Simulation summary

With DFT-r2SCAN, we obtain for Cd substituting for Ga (9-fold site) in CaAg6Ga4 in P-6m2 (1 in 12) a density of states within about 0.4 eV of the Fermi level of 0.345 states/eV per atom.

Calculations on Ru3Ti4 in R-3 with GAM (remark: doubtful: the average over energy may be far from the value at the Fermi level itself, and can even change the other way) yield a density of states within about 0.4 eV of the Fermi level of 0.699 states/eV per atom.

With optB88-vdW, we obtain for a (100)-oriented surface of PdY2Ge2 in P4/mbm (film thickness 13.5 Å) a density of states within about 0.2 eV of the Fermi level of 0.579 states/eV per atom.

With DFT-PBEsol, we obtain for SnGe2C3Si2 in P1 a bulk modulus of 142 GPa.